Simulation summary

We ran r2SCAN+rVV10 on IrCoCu2Al6 (space group P3m1) and found that its average DOS within approximately ±0.4 eV of the Fermi level is 0.265 states/eV per atom.

When PtNi2Cu3Al6 (space group I4mm) is calculated with DFT (LDA), the average DOS within approximately ±0.4 eV of the Fermi level is 0.268 states/eV per atom.

We ran DFT-HSE06 on MnNi₂Al₃ (space group P4/mmm, no. 123) and found that its average DOS within approximately ±0.4 eV of the Fermi level is 0.319 states/eV per atom, its spin polarization P close to the Fermi level is -7.41 % and its largest single-site spin moment (m_max) is 3.800 μ_B.

We ran DFT-HSE06 on a neutral Mg vacancy in MgPt6Sn (space group P4/mmm) (32-atom cell) and found that its average DOS within approximately ±0.4 eV of the Fermi level is 0.532 states/eV per atom.

When a neutral Sb-on-B antisite defect (Sb_{B}) (site 2 of 2) in InGa₂B₂Sb₅ (space group Cm, no. 8) (30 atoms per supercell) is calculated with N12, the average DOS within approximately ±0.4 eV of the Fermi level is 0.184 states/eV per atom.

We ran OFR2 on Li on the Sn site (Li_{Sn}) in IrSn₂ (space group Fm-3m, no. 225) (1 in every 16 substituted) and found that its average DOS within approximately ±0.4 eV of the Fermi level is 0.498 states/eV per atom.

We ran r2SCAN+rVV10 on a neutral Rh-on-Si antisite defect (Rh_{Si}) (3-fold site) in LaRhSi₂ (space group P2₁/m, no. 11) (32 atoms per supercell) and found that its average DOS within approximately ±0.4 eV of the Fermi level is 0.480 states/eV per atom.

We ran DFT-PBEsol on O on the N site (O_{N}) (site 2 of 3) in Hf₅TiC₃N₃ (space group P3m1, no. 156) (1 in every 9 substituted) and found that its average DOS within approximately ±0.4 eV of the Fermi level is 0.253 states/eV per atom.

We ran DFT-PBEsol on a neutral Ir vacancy defect (Vac_{Ir}) in Ca₂IrB (space group R3m, no. 160) (28 atoms per supercell) and found that its average DOS within approximately ±0.4 eV of the Fermi level is 0.614 states/eV per atom.

When a neutral Te vacancy (site 5 of 5) in Ge3Sb2SeTe5 (space group Cm) (33-atom cell) is calculated with DFT (LDA), the average DOS within approximately ±0.4 eV of the Fermi level is 0.403 states/eV per atom.

We ran DFT-PBEsol on Ti₆Ir₇Al₁₆ (space group Fm-3m, no. 225) (remark: doubtful) and found that its average DOS within approximately ±0.4 eV of the Fermi level is 0.529 states/eV per atom.

When Y on the Ti site (Y_{Ti}) in TiCr₂ (space group Fd-3m, no. 227) (1 in every 8 substituted) is calculated with v2-sregTM, the average DOS within approximately ±0.4 eV of the Fermi level is 0.807 states/eV per atom.